r2SCAN meta-GGA run on TaNb5Mo6 (C2/m, no. 12), Ti_Nb (site 3 of 3), site fraction 1/10 finished: lattice constant a = 7.873 Å, lattice parameter b = 13.62 Å, lattice parameter c = 4.544 Å, average distance from the impurity site to the 8 nearest atoms = 2.786 Å, volumetric strain based on volume per atom = -0.502 %
rev-vdW-DF2 run on Y3Al2 (P4/mbm, no. 127), neutral V_Y (6-fold site), calculated in a cell of 30 atoms finished: electronic density of states near the Fermi level (within about 0.4 eV) = 1.264 states/eV per atom